DFT results

We ran HSE06 hybrid DFT on a neutral Zr vacancy defect (VZr) (site 2 of 2) in CrTi2Zr2N5 [I4mm] (50-atom host supercell) (remark: not the ground state; doubtful) and found that its total magnetization of the cell is 14 μB.
When a neutral Al vacancy defect (VAl) (site 1 of 3) in Al6GaYN8 [P-42m] (32-atom host supercell) is calculated with mBEEF (remark: doubtful: the cell, or its vacuum, may be too small for this result), the total magnetization of the cell is 1 μB and the largest on-site spin moment is 0.362 μB.
We ran DFT-LDA on Nb replacing Mo (NbMo) in molybdenum oxytrichloride [P21/c] (1 of 8 replaced) and found that its total magnetization of the cell is 7 μB and its largest on-site spin moment is 0.777 μB.
When Fe replacing Pt (FePt) in NiAs-type SnPt (1 of 16 replaced) is calculated with HSE06 hybrid DFT (remark: doubtful), the total magnetization of the cell is 2.474 μB.
When Ge substituting for In (site 4 of 8) in In4TeSe2S [Pm] (1 in 16) is calculated with DD-RSH-CAM (remark: doubtful), the total magnetization of the cell is 0.500 μB and the largest on-site spin moment is 0.079 μB.
When a neutral Ni vacancy defect (VNi) (next to 2 Ge and 10 Ni) in Ni8Ge [I4/mmm] (27-atom host supercell) is calculated with BEEF-vdW (remark: doubtful), the total magnetization of the cell is 7.198 μB.
We ran DFT-LDA on Pb substituting for Sc (site 2 of 2) in Sc2InAlN4 [P4mm] (1 in 8) (remark: doubtful) and found that its total magnetization of the cell is 0.001 μB and its largest on-site spin moment is 0.000 μB.
We ran AM05 on Sb replacing S (SbS) (site 2 of 2) in scandium(III) sulfide [Fddd] (1 of 24 replaced) (remark: doubtful) and found that its total magnetization of the cell is 0.422 μB and its largest on-site spin moment is 0.102 μB.
When Bi replacing Te (BiTe) in magnesium telluride [R-3m] (1 of 14 replaced) is calculated with rVV10, the total magnetization of the cell is 1 μB and the largest on-site spin moment is 0.250 μB.
We ran DFT-LDA on Si replacing Al (SiAl) in AlCuNi2 [R-3m] (25% Si substitution) (remark: doubtful) and found that its total magnetization of the cell is 0.063 μB.
We ran HSEsol on a neutral Al vacancy defect (VAl) in a sheet of AlSCl (36-atom host supercell) (remark: doubtful) and found that its total magnetization of the cell is 3 μB.
We ran DFT-LDA on Cd substituting for Fe in Bi2FeAlO6 [R-3] (1 in 4) (remark: not the ground state) and found that its total magnetization of the cell is 14 μB and its largest on-site spin moment is 3.833 μB.
When a neutral Ge vacancy defect (VGe) (next to 3 Ge and 1 Si) in SnGe5Si8 [Cm] (42-atom host supercell) is calculated with DFT-LDA (remark: doubtful: a label or description may not fit the structure that was computed), the total magnetization of the cell is 0.498 μB and the largest on-site spin moment is 0.076 μB.
When S substituting for P in RbK2P [Fm-3m] (1 in 8) is calculated with DFT (PBEsol) (remark: doubtful: the moment doesn't fit the electron count, so bands are partly filled on this k-mesh), the total magnetization of the cell is 0.728 μB and the largest on-site spin moment is 0.006 μB.
When neutral Al on the P site (AlP) (site 2 of 4) in AlGa5P6 [Pmm2] (24-atom host supercell) is calculated with r2SCAN meta-GGA (remark: doubtful: the moment doesn't fit the electron count, so bands are partly filled on this k-mesh), the total magnetization of the cell is 0.777 μB and the largest on-site spin moment is 0.112 μB.
We ran PBEsol+SOC on N replacing O (NO) (site 2 of 6) in NbTaO5 [C2] (10% N substitution) and found that its total magnetization of the cell is 1 μB, its largest on-site spin moment is 0.486 μB and its maximum absolute m_orb over all atomic sites is 0.007 μB.